Calculated properties

Formula  System  Theory  Remark  E_coads (both molecules before reaction, negative when bound) [eV]  Reaction energy ΔE_r (free reactants → free products) [eV]  Relative energy of the adsorbed product state (separated reactants = 0) [eV]
α-cristobalite SiO2(101) with 4.9 Si-H per nm²  etch step (*O)3SiH + HF(g) + NH3(g) → (*O)2SiHF + *OH + NH3(g) (HF breaking the Si-O back bond, with NH3 as the proton's relay), 1.63 nm² surface cell  HSE06-D3(BJ)//r2SCAN+rVV10 with a ωB97M-V cluster correction  not checked against measurements  -0.85  0.11  -0.46